First-principles data

| Compound | Symmetry | Case | Theory | Remark | Result |
|---|---|---|---|---|---|
| monoclinic-phase (001) HfO$_2$ on top of a-SiO$_2$ | - | O atom (bonded to 2 Si at 1.60 to 1.64 Å with an angle of 133°; 5.9 Å from the defect's centre; 2.5 Å into the amorphous SiO2 from the interface) at an O vacancy (charge 0; 3.4 Å into the amorphous SiO2 from the interface) in a stack | HSE06 ΔSCF | atoms' shifts narrowly missed their lab check; one small model of the interface | ΔE$_B$(O 1s) relative to the same atom in the defect-free system 0.00 eV |
| amorphous InGaZnO_x (In/Ga/Zn molar ratio 1/2/1) | - | O atom (neighbours Ga at 1.84 Å (which has 4 O), Zn at 1.91 Å (4 O), In at 2.15 Å (5 O)), non-defective cell, melt-quench realization 6 | HSE06 ΔSCF on r2SCAN geometries | not checked against measurements; a learned potential made the glass | O 1s binding energy relative to the average for oxygen in the defect-free film 0.07 eV |
| amorphous In-Ga-Zn oxide (In:Ga:Zn = 1:4:1) | - | O atom (neighbours Ga at 1.85 Å (which has 5 O), Ga at 1.85 Å (5 O), In at 2.07 Å (5 O); 3.45 Å from the defect) at interstitial H (charge -1; as H on metal; nearest metals In at 1.8 Å, Ga at 2.2 Å, Ga at 2.5 Å, Ga at 2.7 Å and In at 2.8 Å) | r2SCAN ΔSCF | not checked against measurements; a learned potential made the glass; usually not the lowest form at this charge; includes a lasting rearrangement of the glass; without the cell's charged background, about 0.2 eV higher per unit of positive charge | O 1s binding energy relative to the average for oxygen in the defect-free film -0.15 eV |
| monoclinic ZrO$_2$($\bar{1}$11) hydroxylated to 4.5 bridged OH groups/nm² | - | O atom (in C3H9NOZr; bonded to H and Zr, and to Zr of the surface) of the adsorbed product of the step (O)2Zr(NEtMe)2* + H2O → (O)2Zr(NEtMe)(OH)* + HNEtMe (earlier: Zr(NEtMe)4 binds at O-H and loses NEtMe as HNEtMe, then the grafted group loses NEtMe as HNEtMe to another O-H), adsorption density 0.75 nm⁻² | r2SCAN ΔSCF on r2SCAN+rVV10 geometries | not checked against measurements; the product may have lower forms | XPS chemical shift of O 1s vs. O bonded to 2 H in H$_2$O(g) -3.96 eV; initial-state contribution to the oxygen 1s chemical shift from oxygen with 2 bonded hydrogen neighbours in H$_2$O vapour -0.65 eV; final-state term of ΔBE(O 1s) vs. gas-phase H$_2$O (reference O bonded to 2 H) -3.31 eV |
| ZrO$_2$/SiO$_2$ gate stack on Si(001) | - | O atom (bonded to 1 Si at 1.61 Å and 1 Zr at 2.05 Å with an angle of 95°; 2.1 Å from the defect's centre; 2.4 Å into the amorphous SiO2 from the SiO2/ZrO2 interface nearest the channel's upper face) at interstitial H (charge -1; 2.8 Å into the amorphous SiO2 from the Si/SiO2 interface at the channel's upper face) in a stack | r2SCAN ΔSCF on HSE06 geometries | atoms' shifts narrowly missed their lab check; one small model of the interface; atoms move off their sites | ΔE$_B$(O 1s) relative to the average inside the defect-free amorphous SiO$_2$ on the upper channel surface -2.27 eV |
| amorphous In-Ga-Zn oxide (In:Ga:Zn = 3:2:1) | - | O atom (neighbours Ga at 1.81 Å (which has 4 O), In at 2.14 Å (6 O), In at 2.21 Å (5 O); 3.12 Å from the defect) at an O vacancy (charge 0; the missing O was bonded to 1 In, 1 Ga and 2 Zn; nearest metals Ga at 1.7 Å, Zn at 2.0 Å, In at 2.4 Å, Zn at 2.5 Å and Ga at 3.2 Å) | HSE06 ΔSCF on r2SCAN geometries | not checked against measurements; a learned potential made the glass | O 1s binding energy relative to the average for oxygen in the defect-free film -0.22 eV |
| wurtzite ZnO | P63mc | Ag on Zn's site next to F on O's site, charge 0, atom: O with 3 Zn at 1.91 to 1.93 Å and 1 Ag at 2.23 Å, 2.2 Å from the defect | r2SCAN ΔSCF | such values missed their lab check | ΔE$_B$(O 1s) relative to the perfect crystal -0.61 eV; initial-state contribution to the O 1s core-level shift relative to the perfect crystal -0.50 eV; screening contribution to the O 1s binding-energy shift with respect to the pristine crystal -0.11 eV |
| Si(001) with an overlayer of SiO$_2$ | - | O atom (bonded to 1 Si at 1.60 Å and 1 Al at 1.68 Å with an angle of 121°; bonded to the added Al; 4.3 Å into the amorphous SiO2 from the interface) at a Si dangling bond (backed by three O) with Al in place of the Si (charge 0; 3.2 Å into the amorphous SiO2 from the interface) in a stack | r2SCAN ΔSCF on HSE06 geometries | atoms' shifts narrowly missed their lab check; one small model of the interface | O 1s core-level shift with respect to the mean binding energy in the interior of a-SiO$_2$ without the defect -0.75 eV |
| hydroxylated α-Al2O3(0001), with 15.3 bridging OH per nm² | - | O atom (in C4H10AlO3; bonded to H, O and Al; donating an H bond to O) of the adsorbed product of the step O-AlEt2* + O3 → O-AlEt(CH2CH2-OOOH)* (earlier: AlEt3 monomer binds at O-H and loses Et as C2H6), coverage 0.73 per nm² | HSE06 ΔSCF on r2SCAN+rVV10 geometries | not checked against measurements; the product may have lower forms; less sure, as electrons probably drifted into a level that the hole pulls down | chemical shift ΔE$_b$ of the oxygen 1s binding energy relative to oxygen bonded to oxygen in O$_3$ vapour -3.88 eV |
| a-HfO$_2$-coated a-In$_3$GaZn$_2$O$_8$ | - | O atom (bonded to 3 Hf at 2.00 to 2.21 Å; 0.3 Å from the defect's centre; 4.3 Å into the amorphous HfO2 from the interface) at an O vacancy (charge +2; 4.4 Å into the amorphous HfO2 from the interface) in a stack | PBEsol ΔSCF on HSE06 geometries | atoms' shifts narrowly missed their lab check; one small model of the interface; includes a wider rearrangement of the stack; atoms move off their sites; the defect has rebonded away from its first site | O 1s core-level shift with respect to the mean binding energy in the interior of a-HfO$_2$ without the defect 0.42 eV; initial-state part of ΔE$_B$(O 1s) w.r.t. the mean E$_B$ of interior sites in amorphous HfO$_2$ with the defect absent 0.50 eV; final-state contribution to the O 1s core-level shift relative to the mean line inside defect-free amorphous HfO$_2$ -0.08 eV |
| a-In-Zn-O (cation ratio In:Zn = 1:2) | - | O atom (neighbours In at 2.09 Å (which has 5 O), In at 2.22 Å (6 O), In at 2.29 Å (6 O), In at 2.31 Å (6 O)), non-defective cell, melt-quench realization 6 | r2SCAN ΔSCF | not checked against measurements; a learned potential made the glass | O 1s binding energy relative to the average for oxygen in the defect-free film -0.24 eV |
| crystalline Ge(001) with a nitrided GeO$_2$ overlayer | - | O atom (bonded to 1 P at 1.64 Å and 1 Ge at 1.75 Å with an angle of 120°; bonded to the added P; 5.2 Å into the amorphous GeO2 from the interface) at a Ge dangling bond (backed by three O) with P in place of the Ge (charge 0; 5.1 Å into the amorphous GeO2 from the interface) in a stack | PBEsol ΔSCF on HSE06 geometries | atoms' shifts narrowly missed their lab check; one small model of the interface | ΔE$_B$(O 1s) relative to the same atom in the defect-free system 0.27 eV; initial-state contribution to the O 1s core-level shift relative to the same atom without the defect 0.30 eV; final-state contribution to the O 1s core-level shift relative to the same atom without the defect -0.03 eV |
| amorphous InGaZnO_x (In/Ga/Zn molar ratio 2/3/1) | - | O atom (of a hydroxyl; neighbours Ga at 1.88 Å (which has 4 O), In at 2.15 Å (6 O); H at 0.975 Å; 0.98 Å from the defect) at interstitial H (charge +1; as a hydroxyl; nearest metals Ga at 2.4 Å, Ga at 2.6 Å, In at 2.7 Å, Ga at 2.8 Å and Ga at 3.0 Å) | r2SCAN ΔSCF | a learned potential made the glass; without the cell's charged background, about 0.2 eV higher per unit of positive charge | O 1s binding energy relative to the average for oxygen in the defect-free film 1.72 eV |
| bare C54-TiSi2(001) | - | O atom (bonded to S, and to Ti of the surface) of intact adsorbed SO2, coverage 0.64 per nm² | r2SCAN ΔSCF on r2SCAN+rVV10 geometries | not checked against measurements; the thin slab distorts; the surface is metastable, as it has a lower form; at best metastable, as a reacted form is lower | ΔBE(O 1s) vs. O bonded to S in SO$_2$(g) (adsorbate-free surface work function Φ added) -4.53 eV; O 1s BE shift, initial-state part (adsorbate-free surface WF added, reference: O bonded to S in gas-phase SO$_2$) -1.05 eV; O 1s BE shift due to final-state effects, referenced to O bound to S in SO$_2$ vapor (WF of the adsorbate-free surface added to the BE) -3.48 eV |
| amorphous InGaZnO_x (In/Ga/Zn molar ratio 2/1/3) | - | O atom (of a hydroxyl; neighbours Zn at 2.01 Å (which has 4 O), In at 2.24 Å (4 O); H at 0.977 Å; 0.98 Å from the defect) at interstitial H (charge -1; as a hydroxyl; nearest metals Zn at 2.5 Å, In at 2.7 Å, Zn at 2.7 Å, Zn at 2.8 Å and In at 3.1 Å) | LAK ΔSCF on r2SCAN geometries | a learned potential made the glass; metals trap two of the electrons, and in HSE06 such forms are almost never as stable as charge +1; includes a lasting rearrangement of the glass; without the cell's charged background, about 0.2 eV higher per unit of positive charge | O 1s binding energy relative to the average for oxygen in the defect-free film 0.80 eV |
| amorphous In-Zn oxide (In:Zn = 1:5) | - | O atom (neighbours Zn at 1.98 Å (which has 4 O), Zn at 2.01 Å (4 O), Zn at 2.02 Å (4 O), Zn at 2.14 Å (4 O), Zn at 2.24 Å (4 O); 2.37 Å from the defect) at an O vacancy (charge +2; the missing O was bonded to 4 Zn; nearest metals Zn at 1.7 Å, Zn at 2.4 Å, Zn at 2.7 Å, Zn at 2.9 Å and In at 3.1 Å) | r2SCAN ΔSCF | not checked against measurements; a learned potential made the glass; includes a lasting rearrangement of the glass; without the cell's charged background, about 0.2 eV higher per unit of positive charge | O 1s binding energy relative to the average for oxygen in the defect-free film 0.51 eV |